Calculated properties

stishovite (SiO₂) in P4₂/mnm, (001) facet, t_film = 8.1 Å by PBE+D3(BJ) (remark: doubtful: it includes the strain energy of another functional's geometry) -> γ_surf 2.89 J/m^2 [experimental value: SiO2 (phase not stated): mean surface energy 0.2577 J/m² (powder, filler surface in air, sum of dispersion and polar components, gravimetric wetting measurement)]
orthorhombic MgGeN₂ in Pna2₁, (100) facet, t_film = 8.2 Å by PET-OMat-S (machine-learned potential) -> γ_surf 1.58 J/m^2
Ta1 W1 in Cmmm, (100) facet, t_film = 9.7 Å by r²SCAN (remark: doubtful: it includes the strain energy of another functional's geometry) -> γ_surf 3.70 J/m^2
Cu3 Li1 in I4/mmm, (100) facet, t_film = 9.1 Å by WC (remark: doubtful: it includes the strain energy of another functional's geometry) -> γ_surf 1.30 J/m^2
Pt1 Si2 Ti1 in Pmn2₁, (100) facet, t_film = 3.5 Å by PBE (remark: doubtful: it includes the strain energy of another functional's geometry) -> γ_surf 1.60 J/m^2
N2 Ta1 W1 in P-6m2, (11-20) facet, t_film = 5.8 Å by PBE -> γ_surf 2.16 J/m^2
Al4 Ni3 in C2/m, (001) facet, t_film = 13.6 Å by PBEsol -> γ_surf 1.63 J/m^2
Al1 Ga1 Mg1 O4 in R3m, (11-20) facet, t_film = 4.7 Å by LDA (remark: doubtful: it includes the strain energy of another functional's geometry) -> γ_surf 1.32 J/m^2
E-phase TiNiSi, (100) facet, t_film = 6.2 Å by MACE-MPA-0 (machine-learned potential) -> γ_surf 2.62 J/m^2
Al1 B3 N4 in P3m1, (11-20) facet, t_film = 5.4 Å by PET-OMAD-S (machine-learned potential) -> γ_surf 0.53 J/m^2
orthorhombic MgSiN₂ in Pna2₁, (100) facet, t_film = 13.2 Å by PET-OMAD-S (machine-learned potential) -> γ_surf 1.97 J/m^2
Au1 Pt1 in P4/mmm, (110) facet, t_film = 9.9 Å by PBE (remark: doubtful: it includes the strain energy of another functional's geometry) -> γ_surf 1.27 J/m^2